Calculated properties

| compound | space group | system | method | remark | electron work function [eV] | expt. |
|---|---|---|---|---|---|---|
| indium(II) telluride (InTe) | P6_3/mmc | (10-10) slab, 3.7 Å film | GGA-PBE | - | 4.14 | - |
| (1 0 0) ThNi surface | Pnma | 6.9 Å film | GGA-PBEsol | - | 2.82 | - |
| SiSSe | P3m1 | sheet, 4 layers | PBE+D3(BJ) | doubtful | 4.91 | - |
| HfGa | P-6m2 | (11-20) surface, 7.8 Å film | GGA-PBEsol | - | 3.31 | - |
| (11-20) SrMgCuSb2 surface | P3m1 | 4.4 Å film | GGA-PBEsol | - | 4.03 | - |
| (11-20) ordered Ta0.5Nb0.5C surface | P-6m2 | 7.4 Å film | GGA-PBEsol | - | 4.18 | - |
| Pt2NiCd | C2/m | (010) surface, 6.9 Å film | DFT-LDA | - | 4.91 | - |
| (11-20) WC-type niobium(III) nitride surface | P-6m2 | 7.3 Å film | GGA-PBE | - | 4.01 | NbN (phase not stated): work function = 3.92 eV |
| (11-20) WMo2 surface | P-3m1 | 11.2 Å film | GGA-PBE | - | 4.59 | - |
| (11-20) LuAuGe surface | P6_3mc | 4.3 Å film | r2SCAN meta-GGA | - | 4.21 | - |
| In | I4/mmm | (001) surface, 13.9 Å film | GGA-PBE | - | 3.95 | In (tetragonal, I4/mmm): work function = 4.12 eV |
| (1 1 0) Fe2PtNi surface | Pmmm | 8.6 Å film | WC | - | 4.83 | - |
| iron monosulfide (FeS) | P4/nmm | two-dimensional (2D) nanosheet, 3 layers | DFT-LDA | doubtful | 5.09 | - |
| gallium monoarsenide (GaAs) | - | (110)-oriented film, about 10 Å thick, with N for the outermost As | GGA-PBEsol | - | 4.78 | - |
| (1 0 0) InGa2Sb3 surface | I-4m2 | 6.6 Å film | GGA-PBEsol | doubtful | 4.53 | - |
| ScVTe10 | Amm2 | sheet, 2 layers | PBE+D3(BJ) | doubtful | 4.48 | - |